First-principles data

Task: estimate the r2SCAN result for a neutral vacant germanium site (site 2 of 4) in monoclinic Y₃Fe₂Ge₇ (space group P2/m) (24-atom cell, from the pure elements).
Answer: formation energy 1.9 eV

Task: estimate the PBEsol result for triclinic Sr₂GeAsSb (space group P-1) (remark: doubtful: it relaxed to a cell whose proportions differ from the given one's by over 8%).
Answer: lowest optical phonon at the zone centre (negative if imaginary) 28.92 cm⁻¹